DFT results

Calculations on LuSi (Cmcm) with revPBE+D3 yield a formation energy of -0.91 eV atom⁻¹.

With DFT (LDA), we obtain for uranium trialuminide (Pm-3m) a formation energy of -0.02 eV atom⁻¹. Experimentally, UAl3 (Pm-3m) has a formation enthalpy of -108 kJ/mol (L12, 298 K).

With RPBE, we obtain for rock-salt manganese(II) oxide (Fm-3m) a formation energy of -1.25 eV atom⁻¹. Experimentally, it has a formation enthalpy of -92 kcal/mol (manganosite, 298 K).

With DFT-PBE, we obtain for calcium tungstate (I41/a) a formation energy of -2.66 eV atom⁻¹. When CaWO4 (I41/a) is measured, the formation enthalpy is -1624 kJ/mol (298 K).